Computed values

HSE06 predicts that C15 TiCo2 (applied [001]–[110] shear of +5.4%) has a computed bandgap energy of 0.00 eV. CAM-B3LYP gives NaMgSb (P4/nmm) a computed bandgap energy of 4.19 eV. HSE06 gives triclinic Ag2Zn2AlGaTe6 (P1, #1) (at 3 gigapascals) a computed bandgap energy of 1.31 eV. TASK predicts that monoclinic MgCdSeTe (Cc, #9) has a computed bandgap energy of 3.06 eV.